{"formula": "CaRhSiN", "sg": "#129", "xc": "PET-OMat-S (machine-learned potential)", "cell volume per atom [Å³ per atom]": 16}
{"formula": "AuIn", "sg": "#62", "xc": "DFT (r2SCAN)", "cell volume per atom [Å³ per atom]": 21}
{"formula": "HfZrN", "sg": "#10", "xc": "hybrid DFT (HSE06)", "cell volume per atom [Å³ per atom]": 16}
{"formula": "Ca2AgMg", "sg": "P21/m", "xc": "vdW-DF-cx", "cell volume per atom [Å³ per atom]": 28}
{"formula": "BaSrPb4", "sg": "P2/m", "case": "1 + 1 superlattice", "xc": "vdW-DF2", "cell volume per atom [Å³ per atom]": 41}
{"formula": "Ta₃Ru", "sg": "#63", "xc": "DFT (r2SCAN)", "cell volume per atom [Å³ per atom]": 17}
{"formula": "MnFeAl₄", "sg": "#123", "xc": "hybrid DFT (HSE06)", "cell volume per atom [Å³ per atom]": 13}
{"formula": "Sr₂MgGa₇", "sg": "#115", "xc": "PET-OMat-S (machine-learned potential)", "cell volume per atom [Å³ per atom]": 22}